{"formula": "ScPtAl", "sg": "Pnma", "xc": "r2SCAN meta-GGA", "phonon-limited resistivity at 300 K along the best direction in r2SCAN [μΩ cm]": 24.67, "ratio of the highest to the lowest resistivity by direction in r2SCAN": 2.23, "phonon-limited resistivity at 77 K by Ziman's formula in r2SCAN [μΩ cm]": 5.05, "rise of the phonon-limited resistivity with temperature at 300 K in r2SCAN [% per K]": 0.365, "Drude lifetime of the electrons at 300 K in r2SCAN [fs]": 11.7, "plasma energy in r2SCAN [eV]": 3.71}
{"formula": "Hf2MoAl3", "sg": "R-3m", "xc": "r2SCAN meta-GGA", "phonon-limited resistivity at 300 K along the best direction in r2SCAN [μΩ cm]": 22.63, "ratio of the highest to the lowest resistivity by direction in r2SCAN": 2.16, "phonon-limited resistivity at 77 K by Ziman's formula in r2SCAN [μΩ cm]": 5.71, "rise of the phonon-limited resistivity with temperature at 300 K in r2SCAN [% per K]": 0.362, "Drude lifetime of the electrons at 300 K in r2SCAN [fs]": 9.3, "plasma energy in r2SCAN [eV]": 3.86}
{"formula": "ordered Ba0.5Sr0.5Sc3TiOs3Sb", "sg": "P4mm", "xc": "r2SCAN meta-GGA", "phonon-limited resistivity at 300 K along the best direction in r2SCAN [μΩ cm]": 20.76, "ratio of the highest to the lowest resistivity by direction in r2SCAN": 22.16, "phonon-limited resistivity at 77 K by Ziman's formula in r2SCAN [μΩ cm]": 4.76, "rise of the phonon-limited resistivity with temperature at 300 K in r2SCAN [% per K]": 0.366, "Drude lifetime of the electrons at 300 K in r2SCAN [fs]": 16.9, "plasma energy in r2SCAN [eV]": 3.08}
{"formula": "Zr3Ta8C7", "sg": "P-3m1", "xc": "r2SCAN meta-GGA", "phonon-limited resistivity at 300 K along the best direction in r2SCAN [μΩ cm]": 14.70, "ratio of the highest to the lowest resistivity by direction in r2SCAN": 1.46, "phonon-limited resistivity at 77 K by Ziman's formula in r2SCAN [μΩ cm]": 1.80, "rise of the phonon-limited resistivity with temperature at 300 K in r2SCAN [% per K]": 0.448, "Drude lifetime of the electrons at 300 K in r2SCAN [fs]": 22.6, "plasma energy in r2SCAN [eV]": 3.63}